1. wurtzite zinc monoxide (P6_3mc, No. 186), (Li_Zn + Li_Zn) complex, charge -1, spin 1/2, about C1 symmetry, nucleus: Zn with 4 O at 1.94 to 1.99 Å, 1.99 Å from the atom with the most spin: r²SCAN on HSE06 geometries CQ(⁶⁷Zn) 6.49 MHz, net unpaired spin inside the atomic Voronoi polyhedron 0.017 electrons
2. InGaZnO4 (P2/m), Sn on Ga's site next to Zn on Ga's site, Ga and Zn ordered in rows, charge +1, spin 1/2, about C1 symmetry, nucleus: Zn with 4 O at 1.95 to 2.11 Å, part of the defect, 2.11 Å from the atom with the most spin: hybrid DFT (HSE06) CQ(⁶⁷Zn) 21.4 MHz, nuclear quadrupole coupling asymmetry η 0.28, net unpaired spin inside the atomic Voronoi polyhedron -0.003 electrons, local s-channel spin population (PAW-sphere projection) -0.003 electrons, l = 1 component of the spin population in the atom's PAW sphere -0.004 electrons, integrated d spin density inside the atomic PAW sphere 0.005 electrons